Computed values

[transition-state theory with Eckart tunneling on PBE0-D3(BJ)//ωB97X-D3(BJ)] the gas-phase protolysis WH2Cp2 + HI → WH2CpI + CpH (remark: the same calculation in ωB97M-V missed its lab check on rates): log10 of the high-pressure-limit rate constant (cm³ molecule⁻¹ s⁻¹) at 100 °C = -25.0, log10 of the high-pressure-limit rate constant (cm³ molecule⁻¹ s⁻¹) at 200 °C = -21.6, log10 of the high-pressure-limit rate constant (cm³ molecule⁻¹ s⁻¹) at 300 °C = -20.1, log10 of the high-pressure-limit rate constant (cm³ molecule⁻¹ s⁻¹) at 400 °C = -19.1
[LDA on r2SCAN+rVV10 geometries] free-standing (100) slab of tetragonal (P42/nmc) ZrO2 with 8 cation layers, clean surfaces, biaxial strain ε = +3%, indices of the 3.6 × 3.6 × 5.2 Å bulk cell (remark: not checked against measurements): energy of the corresponding bulk at the same strain with respect to unstrained monoclinic (P21/c) bulk = 151.5 meV per cation
[ωB97M-V//PBE0-D3(BJ)] gas-phase reaction Cu(hfac)(vtms) + HF → CuF(vtms) + Hhfac, hfac: hexafluoroacetylacetonato, vtms: vinyltrimethylsilane (remark: not checked against measurements): molar enthalpy of reaction, Δ_rH_m, at 298 K = 88.5 kJ mol⁻¹, reaction free energy at 298 K and 1 bar = 71 kJ mol⁻¹, reaction free energy at 500 K and 1 bar = 58 kJ mol⁻¹, reaction free energy at 700 K and 1 bar = 46 kJ mol⁻¹
[transition-state theory on r2SCAN+rVV10] a single Mo adatom on monolayer MoTe2 (remark: this method missed its lab check on barriers; the adatom is metastable, as it's lower once it enters or rearranges the surface; functionals disagree on its spin): k_hop per path along the easiest direction (T = 25 °C) = 2.2e+09 s⁻¹, k_hop per path along the easiest direction (T = 100 °C) = 9.1e+09 s⁻¹, k_hop per path along the easiest direction (T = 250 °C) = 4.7e+10 s⁻¹, k_hop per path along the easiest direction (T = 400 °C) = 1.2e+11 s⁻¹
[r2SCAN+rVV10//rev-vdW-DF2] dissociation of adsorbed CH3CH2OH into adsorbed CH3CHOH and H on F-precovered Mo(110) (10.7 F atoms per nm²), surface cell area 1.12 nm² (remark: the same calculation in rev-vdW-DF2 missed its lab check on clean surfaces' barriers; the layer has a lower arrangement that the search missed; the barrier may be too high, as the path starts above the reactants' lowest state; the layer rearranges into a higher form than its reference, and a lower one may exist): activation energy (Ea) relative to the adsorbed reactant state = 1.15 eV, transition-state energy relative to that on the clean surface, both referenced to the gas phase = 0.23 eV
[RPBE//rev-vdW-DF2] Ni-terminated δ-Ni2Si(100) (axes b < a < c) with adsorbed cyclo[C(CCH2)CHCHCHCH] (remark: the same calculation in rev-vdW-DF2 missed its lab check): E_ads (negative if bound) = -1.36 eV, E_f (vs. CH4(g), H2(g)) = 9.48 eV
[HSE06] sinoite (disilicon dinitride oxide), interstitial aluminum atom (remark: a lower state may be missing; the host's gap may be too narrow; this method missed its lab check): (3+/2+) CTL above the VBM = 2.06 eV, (3+/2+) CTL below the CBM = 4.53 eV, (2+/1+) CTL above the VBM = 2.46 eV, (2+/1+) CTL below the CBM = 4.13 eV, (2−/3−) CTL above the VBM = 5.78 eV, (2−/3−) CTL below the CBM = 0.82 eV
[LAK on r2SCAN geometries] amorphous In-Ga-Zn oxide (In:Ga:Zn = 2:1:2), O atom (bonded to 3 In at 2.09 to 2.24 Å), defect-free, quenched sample 3 (remark: such values missed their lab check; a learned potential made the glass; the sign means little, as η is near 1): ¹⁷O NMR quadrupolar coupling parameter C_Q = -3.74 MHz
[rev-vdW-DF2] elementary step Al(Me-amd)(CH3)* → Al(CH3)* + Me-amd* on the Al/Ir-terminated IrAl (110) facet, Me-amd: N,N'-dimethylacetamidinate (remark: this method missed its lab check; the saddle has no imaginary mode on a rigid slab): activation energy (Ea) relative to the adsorbed reactant state = 0.22 eV
[HSE06-D3(BJ)//r2SCAN+rVV10] amorphous Ta2O5 surface bearing 4.7 OH groups per nm², reaction O-H* + MoO2Cl2 → O-MoOCl2(OH)*, 1.27 nm² supercell (remark: r2SCAN+rVV10 missed its lab check on barriers; a lower path may exist; a proton moves first, over the path's highest saddle; includes a surface proton's move; one patch of a glass that a learned potential made; other bonds change too; the slab has a lower form): activation barrier from the adsorbed state = 0.19 eV
[rev-vdW-DF2] adsorbate cyclo[CH(SiCl3)CHCHCHCH] on a NiSi(111) slab with Ni and Si both in the terminating layer (remark: this method missed its lab check on binding energies): adsorption free energy in the harmonic approximation at 200 °C and 10 Pa = -0.40 eV, adsorption free energy in the harmonic approximation at 300 °C and 10 Pa = -0.08 eV, adsorption free energy in the harmonic approximation at 400 °C and 10 Pa = 0.24 eV
[r2SCAN] amorphous In-Ga-Zn-O (In:Ga:Zn = 2:1:1), Zn atom (bonded to 5 O; to 4 O without the defect; 2.45 Å from the defect) at interstitial H (charge +1; as a hydroxyl; nearest metals Zn at 2.5 Å, Ga at 2.5 Å, In at 2.6 Å, Ga at 2.7 Å and In at 2.8 Å) (remark: such values missed their lab check; a learned potential made the glass): ⁶⁷Zn quadrupole coupling constant (C_Q) = -32.8 MHz, asymmetry ηQ of the quadrupole coupling tensor = 0.52
[rev-vdW-DF2] transition-state structure for B diffusing into TaSi2(10-12) (Si termination), B at 1.0 at./nm², between its strongest binding sites on the surface and within 2.15 Å below it: height of the boron atom over the uppermost atoms of the pristine surface = 0.02 Å, distance from the boron atom to its nearest silicon neighbor = 2.04 Å, distance from the boron atom to its nearest tantalum neighbor = 2.33 Å, QTAIM charge of B = -1.23 e
[r2SCAN+rVV10] free-standing (001) slab of tetragonal (P42/nmc) HfO2 with 4 cation layers, orientation given for a 3.6 × 3.6 × 5.2 Å bulk cell, top and bottom each with 2 × (O exchanged for 2 F) per 25 Å² (remark: not checked against measurements; the film left that phase as it relaxed, and what it became depends on the search): effective coordination number (ECN) in cation layer 1 from the surface, top and bottom averaged = 7.65, effective coordination number (ECN) in cation layer 2 from the surface, top and bottom averaged = 6.9
[DD-RSH-CAM] germanium (Ge), bromine substitutional (remark: this charge state isn't settled): distance between Br and its nearest neighbor Ge in the -2 charge state = 2.50 Å, displacement of Br from the lattice site in charge state -2 = 1.47 Å
[ωB97M-V//ωB97X-D3(BJ)] gas-phase ion-pair formation e⁻ + nPrCOOH → CH3CH2CHC(O)OH⁺ (rearranged) + H⁻ + e⁻, parent molecule: butyric acid (remark: not checked against measurements): thermodynamic threshold (T = 0 K) = 9.81 eV